ordered BeZnS₀.₅Te₁.₅ [R3m, No. 160], +2.25% shear, axes [112̄0] and [0001]
functional: r2SCAN
E_strained − E_unstrained: 1.114 meV atom⁻¹
σ_shear: 0.681 GPa

NbMoIr₆ [P6̄m2, No. 187], uniaxially strained by +0.8% along [11̄00]
functional: r2SCAN
E_strained − E_unstrained: 1.489 meV atom⁻¹
uniaxial stress (tension positive): 4.180 GPa

NaAgBaFeV₂O₈ [P3m1, No. 156], (0001)-plane biaxial strain: +1%
functional: HSE06
E_strained − E_unstrained: 1.392 meV atom⁻¹
mean in-plane stress σ∥ (positive = tensile): 1.762 GPa

HfNi₂Si₂ [I4/mmm, No. 139], uniaxially strained by +1% along [110]
functional: PET-OMAD-S (machine-learned potential)
E_strained − E_unstrained: 0.579 meV atom⁻¹
uniaxial stress (tension positive): 1.376 GPa